Calculated properties

crystal	symmetry	case	functional	remark	surface energy σ [J/m²]	expt.
TiTaGe2Si2 (100)	C2	8.5 Å thin film	PET-OMAD-S (machine-learned potential)	-	1.84	-
BaTe3 (100)	P-421m	4.0 Å thin film	DFT (PBEsol)	-	0.39	-
WSiC2 (11-20)	R3m	6.2 Å thin film	DFT (r2SCAN)	doubtful: it includes the strain energy of another functional's geometry	2.06	-
NiPt (11-20)	R-3m	6.7 Å thin film	DFT-LDA	doubtful: it includes the strain energy of another functional's geometry	2.88	-
CuPt-ordered InGaSb2	R3m	(11-20) surface, 8.9 Å film	DFT-LDA	-	0.54	-
ZrSi2 (110)	Fddd	4.4 Å thin film	DFT (PBEsol)	doubtful: it includes the strain energy of another functional's geometry	2.02	-
PdNi5Al6	C2/m	(001) surface, 6.1 Å film	MACE-MPA-0 (machine-learned potential)	-	1.54	-
ordered Ti0.5Zr0.5N (110)	P4/mmm	4.4 Å thin film	r2SCAN+SOC	doubtful: it includes the strain energy of another functional's geometry	1.48	-
CoCu2 (001)	I4/mmm	11.0 Å thin film	MEAM (force field)	-	1.39	-
epsilon-Ti2N	P42/mnm	(100) surface, 19.8 Å film	PBE+rVV10L	doubtful: it includes the strain energy of another functional's geometry	3.10	-
WGe2 (100)	I4/mmm	5.0 Å thin film	r2SCAN+rVV10	doubtful: it includes the strain energy of another functional's geometry	2.01	-
hexagonal close-packed Ru (0001)	-	4.3 Å thin film	DFT (PBE)	-	2.55	-
Au2InSb (100)	P21/m	11.2 Å thin film	r2SCAN+SOC	doubtful: it includes the strain energy of another functional's geometry	0.49	-
Al3P2As (010)	Imm2	17.8 Å thin film	DFT (r2SCAN)	doubtful: it includes the strain energy of another functional's geometry	1.03	-
CSi3 (11-20)	P3m1	6.7 Å thin film	DFT (r2SCAN)	-	0.76	-
zinc-blende InP (110)	F-43m	6.2 Å thin film	PBE+D4	doubtful: it includes the strain energy of another functional's geometry	0.85	surface energy 0.86 J/m² ((110) face, fracture surface energy)
Fe2CoPd (110)	P4/mmm	5.7 Å thin film	DFT (PBEsol)	-	2.33	-
CdHfAs2O8 (100)	I-4m2	6.9 Å thin film	DFT (PBE)	doubtful: it includes the strain energy of another functional's geometry	0.37	-
ordered Ca0.5Sr0.5F2 (11-20)	R-3m	4.0 Å thin film	RPBE+D3	doubtful: it includes the strain energy of another functional's geometry	0.53	-
InBi (001)	P4/nmm	4.9 Å thin film	DFT-LDA	doubtful: it includes the strain energy of another functional's geometry	0.37	-
W2MoSi6 (100)	C2/m	7.8 Å thin film	r2SCAN+SOC	doubtful: it includes the strain energy of another functional's geometry	2.55	-
hexagonal ZnS (10-10)	-	6.7 Å thin film	LAK	doubtful: it includes the strain energy of another functional's geometry	0.52	-
TaNb2N3 (010)	Cm	7.3 Å thin film	DFT (r2SCAN)	doubtful: it includes the strain energy of another functional's geometry	3.27	-
Sn2CGe (10-10)	P63mc	6.8 Å thin film	DFT (PBEsol)	-	0.65	-
WZ AlAs (11-20)	-	6.0 Å thin film	DFT (PBEsol)	-	0.79	-
rock-salt HfN	Fm-3m	(110) surface, 8.0 Å film	DFT (PBE)	-	2.70	-
Si2CGe (110)	I-42d	7.0 Å thin film	SevenNet-0 (machine-learned potential)	-	0.93	-
Mn2Sb (100)	P4/nmm	7.7 Å thin film	SevenNet-l3i5 (machine-learned potential)	not the ground state	1.16	-
cubic AlSb (110)	-	13.2 Å thin film	PW91	doubtful: it includes the strain energy of another functional's geometry	0.60	-
δ′-NbN	P63/mmc	(10-10) surface, 10.3 Å film	DFT (PBE)	-	2.23	-
Co2AlSi2 (0001)	P-3m1	9.3 Å thin film	DFT (PBEsol)	doubtful: it includes the strain energy of another functional's geometry	1.85	-
GeSiCSn (11-20)	R3m	3.7 Å thin film	BLYP	doubtful: it includes the strain energy of another functional's geometry	0.60	-